DFT results

Crystal  Symmetry  Theory  Result  measured
Sr$_{5}$Br$_{8}$  P4/n  r²SCAN  density ρ 3.95 g/cm³; energy relative to competing phases 69 meV atom⁻¹; E$_{coh}$ 3.67 eV atom⁻¹; DOS(E$_{F}$) 0.17 per eV per atom  -
PbAl$_{2}$S$_{4}$  Cccm  r²SCAN+rVV10  density ρ 4.03 g/cm³; energy relative to competing phases 13 meV atom⁻¹; E$_{coh}$ 4.39 eV atom⁻¹  PbAl2S4 (tetragonal): density 4.17 g/cm³ (directly measured, not X-ray)
nisbite (NiSb$_{2}$)  -  r²SCAN  density ρ 7.92 g/cm³; energy relative to competing phases -22 meV atom⁻¹; E$_{coh}$ 3.44 eV atom⁻¹; DOS(E$_{F}$) 0.42 per eV per atom  density 8.01 g/cm³ (marcasite, from X-ray cell)
Cs$_{3}$Co$_{4}$O$_{12}$  P-6m2  r²SCAN  density ρ 4.14 g/cm³; energy relative to competing phases 221 meV atom⁻¹; E$_{coh}$ 3.89 eV atom⁻¹; DOS(E$_{F}$) 0.38 per eV per atom  -
BeNbBr$_{6}$  P1  r²SCAN+rVV10  density ρ 4.49 g/cm³; energy relative to competing phases 88 meV atom⁻¹; E$_{coh}$ 3.44 eV atom⁻¹  -
NaFe$_{2}$F$_{6}$  P2  r²SCAN+U  density ρ 3.68 g/cm³; energy relative to competing phases 13 meV atom⁻¹  -
NpIr$_{2}$Si$_{2}$  P4/nmm  r²SCAN  density ρ 13.32 g/cm³; energy relative to competing phases -115 meV atom⁻¹; E$_{coh}$ 6.62 eV atom⁻¹; DOS(E$_{F}$) 0.49 per eV per atom  -
Th$_{2}$Pd$_{2}$In  P4/mbm  r²SCAN  density ρ 10.94 g/cm³; energy relative to competing phases -52 meV atom⁻¹; E$_{coh}$ 5.34 eV atom⁻¹; DOS(E$_{F}$) 0.70 per eV per atom  -